AlCrIrO6 (space group P42nm) by r²SCAN+U → aluminum electric field gradient (Vzz) 1.01 ×10²¹ V/m², asymmetry parameter of the electric field gradient at Al 0.22, magnitude of the Al quadrupole coupling constant 3.57 MHz, highest nuclear quadrupole resonance frequency of aluminum 1.06 MHz, chromium electric field gradient (Vzz) -2.76 ×10²¹ V/m², asymmetry parameter of the electric field gradient at Cr 0.72
Ba2Zn5In (space group Cmcm) by DFT-r2SCAN → imaginary part of the interband dielectric function at 0.5 eV 95, imaginary part of the interband dielectric function at 0.75 eV 63, imaginary part of the interband dielectric function at 1 eV 38, imaginary part of the interband dielectric function at 1.25 eV 30, imaginary part of the interband dielectric function at 1.5 eV 21, imaginary part of the interband dielectric function at 2 eV 11
CuInGa4Te8 (space group P-42m) by DFT-HSE06 → computed min. direct gap 1.07 eV, computed band gap with SOC 0.78 eV, computed lowest direct bandgap including spin-orbit interaction 0.84 eV
FrHBr2 (space group C2/c) by r²SCAN+rVV10 → average QTAIM charge of Fr 0.87 e, average QTAIM charge of H 0.27 e, average QTAIM charge of Br -0.57 e
CdPtSn2O6 (space group Cmmm) by DFT-HSE06 → computed VBM–CBM gap 0.18 eV
FeIr3 (space group Imm2) by DFT-r2SCAN → maximum spin moment within an atomic sphere 3.27 Bohr magnetons
Zn4As2P (space group Fd-3m) by DFT-r2SCAN → Drude plasma energy ħΩ_p 3.10 eV, vF,rms 4.36 ×10⁵ m/s, electrical resistivity times electron MFP 24.3 ×10⁻¹⁶ Ω m²
Ba2Sr (space group Cm) by DFT-r2SCAN → Bader volume averaged over Ba sites 59.7 Å3, Bader volume averaged over Sr sites 68.3 Å3